Simulation summary

An O atom (of a hydroxyl; neighbours Zn at 1.98 Å (which has 5 O), Zn at 2.05 Å (4 O), In at 2.33 Å (6 O); H at 1.002 Å; 1.0 Å from the defect) at interstitial H (charge +1; as a hydroxyl; nearest metals Zn at 2.2 Å, Zn at 2.4 Å, Zn at 2.5 Å, Ga at 2.5 Å and In at 2.7 Å) in amorphous indium gallium zinc oxide with an atomic ratio of In:Ga:Zn = 1:1:2 was studied in r2SCAN meta-GGA (remark: such values missed their lab check; a learned potential made the glass), where its C_Q(¹⁷O) equals -3.83 MHz and its asymmetry parameter η of the electric field gradient tensor equals 0.09. The reaction [C5HF6O2]* + MoCl5 → Cl* + [C5HF6O2]MoCl4 at a full inhibitor layer of hexafluoroacetylacetone (enol) (bound by Hhfac + NH2* → C5HO2F6* + NH3; 1.7 per nm²) on NH$_{2}$/NH-terminated amorphous Si$_{3}$N$_{4}$ (4.3 NH$_{2}$/nm², 4.3 NH/nm²) (1.16 nm² cell) was studied in rev-vdW-DF2//r²SCAN+rVV10 (remark: not checked against measurements; its edge-sharing tetrahedra may be unusually reactive; one patch of a glass that a learned potential made; the slab has a lower form), where its reaction energy from the separated reactants to the adsorbed products equals -0.24 eV and its ΔE$_{r}$ for non-interacting reactants going to non-interacting products equals -0.20 eV. the reaction Al(C2H5)2(dmap)* → Al(C2H5)(dmap)* + C2H5* on Al/Ni-terminated NiAl(110) (dmap: 1-dimethylamino-2-propoxide) was studied in optB88-vdW//rev-vdW-DF2 (remark: the same calculation in rev-vdW-DF2 missed its lab check), where its E$_{TS}$ − E$_{IS}$, with the adsorbed reactant as initial state equals 0.34 eV and its energy of the activated complex relative to the reactant in the gas phase equals -1.51 eV. Within B2GP-PLYP-D3(BJ)//ωB97X-D3(BJ), the gas-phase dissociative electron attachment e⁻ + OtBu → Me2CO + CH3⁻ (parent molecule: tert-butoxyl radical) (remark: not checked against measurements) is found to have a thermodynamic threshold energy at 0 K of 0.03 eV. Within PBE0-D3(BJ), the gas-phase reaction IrH(CO)4 → IrH(CO)3 + CO (remark: not checked against measurements) is found to have an enthalpy of reaction at 298 K of 120.8 kJ mol⁻¹ and an entropy change on reaction at a temperature of 298 K and a pressure of 1 bar of 166 J/(mol K). Within r2SCAN meta-GGA, an O atom (bonded to 1 In and 2 Ga; 3.28 Å from the defect) at an O vacancy (charge 0; the missing O was bonded to 2 In, 1 Ga and 1 Zn; nearest metals Ga at 1.6 Å, In at 1.9 Å, Zn at 2.0 Å, In at 2.3 Å and In at 3.6 Å) in non-crystalline InGaZnO$_{4}$ formed by cooling at 270 kelvin per picosecond (remark: not checked against measurements; a learned potential made the glass; with the core hole its sign may differ) is found to have an O 1s binding energy shift in the initial-state approximation, relative to the O mean in the pristine film of -0.08 eV and a change in the atom's initial-state O 1s binding energy on introducing the defect of -0.17 eV. Within r2SCAN meta-GGA, an In atom (bonded to 5 O; to 6 O without the defect; 2.42 Å from the defect) at an O vacancy (charge +2; the missing O was bonded to 3 In and 1 Zn; nearest metals In at 2.3 Å, In at 2.4 Å, In at 2.4 Å, Zn at 2.7 Å and Ga at 3.6 Å) in amorphous indium gallium zinc oxide with an atomic ratio of In:Ga:Zn = 4:1:1 (remark: such values missed their lab check, which had only other elements; a learned potential made the glass; includes a lasting rearrangement of the glass) is found to have a C_Q (e²qQ/h) of ¹¹⁵In of 261 MHz and an asymmetry parameter η of the electric field gradient tensor of 0.86. Within r²SCAN+rVV10//rev-vdW-DF2, the reaction Ru(Me-amd)2(CO)2(g) + 2 N2H4(g) → Ru(s) + 8 HCN(g) + 2 CO(g) + 9 H2(g) (Me-amd: N,N'-dimethylacetamidinate) (remark: this method missed its lab check, putting depositions too far uphill) is found to have a ZPE-uncorrected reaction energy (electronic energies only) of 15.80 eV, a ΔG$_{rxn}$ (200 °C, each gas at 1 bar) of 2.57 eV, a ΔG$_{rxn}$ (300 °C, each gas at 1 bar) of 0.36 eV and a ΔG$_{rxn}$ (400 °C, each gas at 1 bar) of -1.86 eV. A neutral N vacancy in Ti2AlN [P63/mmc] (removed N referred to the pure element) was studied in r2SCAN meta-GGA (remark: not checked against measurements), where its energy of formation equals 5.00 eV. the gas-phase dissociative ionization e⁻ + SnMe3(OSiH3) → SnMe3 + SiH3O⁺ (rearranged) + 2 e⁻ was studied in ωB97M-V//ωB97X-D3(BJ) (remark: not checked against measurements), where its thermodynamic threshold energy at 0 K equals 10.50 eV. An ordered monolayer of the silanetriol C12H12O3Si (O-H* + R-Si(OH)3 → O-Si(OH)2R* + H2O, R = biphenyl-4-yl) on α-quartz SiO$_{2}$(0001) slab with a geminal hydroxyl coverage of 9.7 OH/nm² was studied in rev-vdW-DF2 (remark: this kind of calculation missed its lab check; the silanes aren't cross-linked; at one density or more, includes a rearrangement of the surface), where its optimal packing density in terms of energy per molecule, comparing 3.25 and 4.87 equals 3.25 molecules/nm². Ni on C's site in 3C-SiC [F-43m] (charge +2, Ni relaxed off the site, like an interstitial beside a vacancy) was studied in PBEsol (partly with r²SCAN force constants) + T-matrix (remark: not checked against measurements; the defect's scattering is probably a little low; a weak resonance can come from the cell's size; from a small supercell, whose images affect the defect strongly), where its ν$_{res}$ for phonon scattering equals 3.5 THz. Within HSE06-D3(BJ)//r²SCAN+rVV10, the etch step *Hf + *OH + HCl(g) + H2O(g) → *Hf-Cl + H2O(g) + H2O(g) (HCl turning OH into H2O, with H2O as the proton's relay) on hydroxylated monoclinic HfO2(001), with 7.6 bridging OH per nm² (1.06 nm² cell) (remark: not checked against measurements; a better way to the gas may need less; no saddle was found) is found to have an overall barrier including desorption (largest rise from any state to a later one) of 1.90 eV. The etch step (*Ge)2SiCl2 + HCl(g) → (*Ge)SiCl3 + *GeH (HCl breaking the Si-Ge back bond; once the site has reacted with 1 Cl2; Ge in place of three of the site's Si neighbours) on dimer-reconstructed Si(100)-(2×1) surface with each dimer atom capped by one Cl (1.18 nm² cell) was studied in transition-state theory on RPBE//r²SCAN+rVV10 (remark: r2SCAN+rVV10 missed its lab check on barriers; a lower path may exist; includes the strain of a crowded layer), where its log10 of the reaction rate per free site (s⁻¹) from the gas at 1 Torr and 25 °C equals -36.6, its log10 of the reaction rate per free site (s⁻¹) from the gas at 1 Torr and 250 °C equals -19.9 and its log10 of the reaction rate per free site (s⁻¹) from the gas at 1 Torr and 600 °C equals -10.9. Cleavage on the (210) plane of Cu [Fm-3m] (cut between atomic planes 0.80 Å apart) was studied in r2SCAN meta-GGA, where its rigid decohesion energy at an opening of 1.4 Å equals 2.550 J/m^2, its rigid decohesion energy at an opening of 1.9 Å equals 3.150 J/m^2, its rigid decohesion energy at an opening of 2.6 Å equals 3.608 J/m^2, its rigid decohesion energy at an opening of 3.6 Å equals 3.855 J/m^2 and its unrelaxed cleavage energy at full separation equals 3.939 J/m^2. scandium-doped wurtzite GaN (66.7% of cation sites) (stress-free, one quasi-random Sc32Ga16N48 cell, single domain) was studied in HSE06 hybrid DFT (remark: the same calculation in r2SCAN+rVV10 missed its lab check), where its piezoelectric modulus d$_{33}$ equals 68.6 pm/V, its piezoelectric modulus d$_{31}$ equals -20.9 pm/V, its piezoelectric modulus d$_{15}$ equals -0.2 pm/V and its thin-film piezoelectric coefficient d33,f along c, substrate-clamped equals 34.25 pm/V. Within r²SCAN+rVV10, single rhenium atom on free-standing graphene with a triple vacancy (at the transition state for passing through) is found to have a distance of the atom from the monolayer mid-plane of 0.03 Å, a Re Bader charge of 1.49 e, a minimum Re–C separation of 2.01 Å and an energy required to deform the sheet of 3.74 eV. the oxidation of the In–P bond in the InP cluster model InCl$_{2}$(H$_{2}$O)-PH$_{2}$ by H$_{2}$O$_{2}$ in aqueous solution (3 further explicit waters, etchant at 1 mol/L, multistep oxidation) was studied in ωB97M-V/C-PCM//B3LYP-D4 (remark: this method missed its lab check; the change with temperature is unreliable; probably too high, as this functional overestimates saddles with a long O-O bond; the metal has fewer neighbors than in many solids, so may react far more easily than its film; the metal may hold too few waters; ωB97M-V's barriers on metals are below measured ones), where its log10(k$_{Eyring}$/s⁻¹) per bond at 80 °C with 1 mol/L etchant equals -2.7. Within B2GP-PLYP-D3(BJ)//ωB97X-D3(BJ), the gas-phase ion-pair formation e⁻ + GaH3(OMe2) → GaH3⁻ + Me2O⁺ + e⁻ (remark: not checked against measurements) is found to have a thermodynamic threshold energy at 0 K of 10.28 eV. the gas-phase reaction [Ti(CF3)4]2 → 2 Ti(CF3)4 was studied in ωB97M(2)//PBE0-D3(BJ) (remark: not checked against measurements; the functionals disagree widely; a species has a lower, rearranged form), where its dissociation enthalpy at 298 K equals 255.9 kJ mol⁻¹. Within PBE0-D3(BJ)//ωB97X-D3(BJ), gaseous ZnH(NHtBu) (name: (tert-butylamido)hydridozinc) (remark: not checked against measurements; the ion is at best metastable) is found to have an adiabatic EA of -0.24 eV and a vertical photodetachment energy of the anion of 0.54 eV. the reaction MoBr* + H* → Mo* + HBr* on Mo(111) was studied in harmonic transition-state theory on rev-vdW-DF2 (remark: this method missed its lab check on barriers; probably too high; no saddle, and the path may rise further), where its log₁₀(k$_{1}$/s⁻¹), forward step, per site with θ = 1 for each adsorbed reactant, T = 200 °C equals -13.2, its log₁₀(k$_{1}$/s⁻¹), forward step, per site with θ = 1 for each adsorbed reactant, T = 300 °C equals -8.4 and its log₁₀(k$_{1}$/s⁻¹), forward step, per site with θ = 1 for each adsorbed reactant, T = 400 °C equals -5.0. Within optB88-vdW//rev-vdW-DF2, the reaction CH2CH* → CH2C* + H* on N-terminated ε-TaN(10-11) (remark: not checked against measurements) is found to have a Δ$_{r}$E for separately adsorbed species of -0.46 eV. splitting of chemisorbed MoO$_{2}$I into adsorbed MoO$_{2}$ and an iodine adatom on Si-terminated Mo$_{3}$Si(110) was studied in r²SCAN+rVV10//rev-vdW-DF2 (remark: the same calculation in rev-vdW-DF2 missed its lab check; the saddle is mainly another motion than the bond's breaking), where its E$_{TS}$ − E$_{IS}$, with the adsorbed reactant as initial state equals 0.49 eV. Within HSE06 hybrid DFT, the vacancy–H complex (v$_\text{Ga}$–H$_\text{i}$) in zinc-blende GaAs [F$\bar{4}$3m] (charge -1, spin 1/2, about Cs symmetry, nucleus: Ga with 4 As at 2.43 to 2.47 Å, 2.43 Å from the atom with the most spin, mean of 2 alike) (remark: probably depends on the cell's size; the isotropic part lacks core polarization) is found to have a ⁶⁹Ga isotropic hyperfine coupling of -37.0 MHz and a Ga-69 dipolar hyperfine constant A$_{dip}$ (A∥ = A$_{iso}$ + 2A_dip) of 1.59 MHz. An O atom (bonded to 3 Si at 1.80 to 1.86 Å; 1.8 Å from the defect's centre; 2.1 Å into the amorphous Si3N4 from the interface) at a Si dangling bond (backed by three N) (charge +1; 2.0 Å into the amorphous Si3N4 from the interface) in a stack of SiO$_{2}$ over Si$_{3}$N$_{4}$ (model #2) was studied in HSE06 hybrid DFT (remark: one small model of the interface), where its IAO-derived net atomic charge q(O) in the ground state equals -0.83 e. Ir(CH$_{3}$C(CH$_{2}$)CH$_{3}$)(CO)$_{3}$ on Al/Ir-terminated IrAl(110) was studied in rev-vdW-DF2, where its net QTAIM charge on the adsorbate equals -1.05 e, its work function change upon adsorption at one adsorbate per 1.79 nm² equals -0.19 eV and its highest harmonic vibrational frequency of the adsorbate equals 3116 cm-1. Within rev-vdW-DF2, *MoONCl$_{3}$ + *H → *MoONCl$_{2}$ + *HCl over Mo/N-terminated β-phase Mo$_{2}$N(001) (remark: this method missed its lab check; the saddle is mainly another motion than the bond's breaking) is found to have an activation energy relative to the separately adsorbed reactants of 2.20 eV. Within B2GP-PLYP-D3(BJ)//ωB97X-D3(BJ), the CH$_{2}$ + F channel of gas-phase CH$_{2}$F dissociation (remark: not checked against measurements) is found to have a 0 K bond dissociation energy of 5.09 eV. an intermediate in the gas-phase formation of YHCl$_{2}$ and AlH$_{2}$Cl from YCl$_{3}$ and AlH$_{3}$ via ligand exchange (singlet, with both the old and the new bonds) was studied in r²SCAN-D4//ωB97X-D3(BJ) (remark: not checked against measurements), where its enthalpy at 298 K with respect to the infinitely separated reactants equals -152.6 kJ mol⁻¹. H2O adsorbed on a full inhibitor layer of trimethoxy(propyl)silane (bound by Si(nPr)(OMe)3 → SiC5H13O2* + CH2O* + ½ H2; 2.0 per nm²) on clean (110) facet of W (1.48 nm² cell) was studied in r²SCAN+rVV10 (remark: this method missed its lab check on layers' densities and losses; the reference surface relaxed to a lower form), where its adsorption energy for molecular (undissociated) adsorption, negative if favorable equals -0.41 eV. the bimolecular gas-phase abstraction step SiH$_{3}$ + ZrF$_{4}$ → SiH$_{3}$F + ZrF$_{3}$ was studied in ωB97X-D3(BJ), where its S(products) − S(reactants) at 298 K and 1 bar equals 12.6 J/(mol K) and its ΣZPE(products) − ΣZPE(reactants) equals 8.8 kJ mol⁻¹.